First-principles data

At the r2SCAN+rVV10 level, monoclinic ZrO2, space group P21/c, doped with silver (6.25% of cation sites) and containing 4.69% compensating oxygen vacancies (zero external stress, random alloy modelled by one Zr30Ag2O61 SQS) shows a mean atomic charge of Ag from Bader analysis of 0.63 e, a mean atomic charge of Zr from Bader analysis of 2.67 e and a mean atomic charge of O from Bader analysis of -1.34 e.
According to DFT (r2SCAN), compositionally disordered face-centered cubic Ag0.917In0.083 has an average net atomic charge of Ag from Bader analysis of -0.04 e and an average net atomic charge of In from Bader analysis of 0.42 e.